Simulation summary

Calculations on O_As defect near the interface between Al2O3 and As-terminated In0.5Ga0.5As(001) (9.4 Å into the In0.5Ga0.5As from interface 2, the lower As-terminated (001) face of In0.5Ga0.5As against Al2O3, at a site bonded to 2 Ga + 2 In) with HISS (remark: one site in one model; shallow levels aren't counted) yield a lowest-energy charge state over the entire In0.5Ga0.5As bandgap of 1 e.
With r2SCAN, we obtain for a single indium vacancy near the interface of fully strained In0.5Ga0.5As on (001)-oriented InP (depth 2.2 Å in In0.5Ga0.5As from interface 1, 4 As nearest neighbours) (remark: one site in one model; shallow levels aren't counted; the defect moves or rebonds away from this site) a lowest-energy charge state over the entire In0.5Ga0.5As bandgap of 1 e.
Calculations on an As vacancy near the interface of pseudomorphic In0.5Al0.5As on In0.5Ga0.5As(001) (5.1 Å into the In0.5Al0.5As from interface 1, at a site bonded to 2 Al + 2 In) with HISS (remark: one site in one model; shallow levels aren't counted) yield a lowest-energy charge state over the entire In0.5Ga0.5As bandgap of 1 e.